First-principles data

With r²SCAN, we obtain for the (001) face of Nb6Ba4O13 (I4/mmm) a surface energy γ of 0.5 J/m².
With r²SCAN, we obtain for the (0001) face of GaNb3Si5 (P3_121) a surface energy γ of 2.3 J/m².
Calculations on the (0001) face of AgBa2Li2AsTe2 (P6_3mc) with r2SCAN+rVV10 yield a surface energy γ of 0.4 J/m².
With r²SCAN, we obtain for the (10-1) face of Bi2Ca2O7 (C2/c) (remark: may be polar) a surface energy γ of 1.0 J/m².
With r²SCAN, we obtain for the (201) face of Fe4ZrHfSi2 (P4/mmm) (no spin) (remark: may be polar) a surface energy γ of 3.0 J/m².
Calculations on the (01-12) face of Hf4CN (R-3m) with r²SCAN yield a surface energy γ of 2.2 J/m².
Calculations on the (01-13) surface of CeThO4 (P-3m1) with r2SCAN+rVV10 yield a surface energy γ of 1.3 J/m².
Calculations on the (101) face of Al2Cu2Te3S (C2) with r2SCAN+rVV10 yield a surface energy γ of 0.6 J/m².
With r²SCAN, we obtain for the (10-10) face of Ru3Ni (P6_3/mmc) (no spin) a surface energy γ of 2.8 J/m².
Calculations on the (11-23) face of Nb2Sr7O12 (R32) with r²SCAN (remark: may be polar) yield a surface energy γ of 1.0 J/m².
Calculations on the (103) face of Cd2PbTe4 (I-42m) with r2SCAN+rVV10 yield a surface energy γ of 0.2 J/m².
With r²SCAN, we obtain for the (11-3) face of Sn2HfPtPb2O12 (P2/c) a surface energy γ of 1.2 J/m².
Calculations on the (110) face of SnAl2MgN4 (P-42_1c) with r²SCAN (remark: may be polar) yield a surface energy γ of 2.2 J/m².
With LDA, we obtain for the (201) face of Ag9Mg5 (Cm) a surface energy γ of 1.2 J/m².
Calculations on the (101) surface of ZrMnAl (Cmcm) with r²SCAN yield a surface energy γ of 1.9 J/m².
Calculations on the (111) face of Ta4Ir4Sr7KO24 (P-4) with r²SCAN yield a surface energy γ of 1.6 J/m².
Calculations on the (110) face of Pd16B3 (C2/c) with r²SCAN yield a surface energy γ of 1.7 J/m².
Calculations on the (101) surface of SiTe2 (I41/a) with r2SCAN+rVV10 yield a surface energy γ of 0.2 J/m².
Calculations on the (101) surface of C12As4N12BrF31 (P1) with r2SCAN+rVV10 yield a surface energy γ of 0.1 J/m².
With r²SCAN, we obtain for the (100) face of Fe5Mn7Ge6 (Amm2) a surface energy γ of 1.5 J/m².
With r²SCAN, we obtain for the (332) face of Sn2InCuPt3Hf3 (Imm2) a surface energy γ of 1.9 J/m².
With r²SCAN, we obtain for the (510) face of Ru2Ni13Y3 (Cmmm) a surface energy γ of 2.1 J/m².
Calculations on the (310) face of ZnMg4S5 (I4/m) with r²SCAN yield a surface energy γ of 0.5 J/m².
With r2SCAN+rVV10, we obtain for the (10-1) face of Sb3AsS4Br4 (P1) a surface energy γ of 0.2 J/m².
With r²SCAN, we obtain for the (112) face of Al2GaTa (I-4m2) a surface energy γ of 1.6 J/m².
Calculations on the (110) surface of HgCdNb2O7 (Ima2) with r²SCAN (remark: may be polar) yield a surface energy γ of 1.0 J/m².
With r²SCAN, we obtain for the (110) face of Cd4Ni (Im-3m) (no spin) a surface energy γ of 0.9 J/m².
Calculations on the (111) face of AlLaSrGeO6 (P4/nmm) with r²SCAN yield a surface energy γ of 1.3 J/m².
Calculations on the (100) face of Mg23Sb2Se15S8 (P1) with r²SCAN (remark: may be polar) yield a surface energy γ of 0.7 J/m².
With r²SCAN, we obtain for the (10-12) surface of Al3TaW3N8 (P63/mmc) a surface energy γ of 2.5 J/m².
Calculations on the (114) face of Ga6La (I4/mmm) with r²SCAN yield a surface energy γ of 0.5 J/m².
Calculations on the (210) face of PbRh2Lu (Fm-3m) with PBEsol yield a surface energy γ of 1.4 J/m².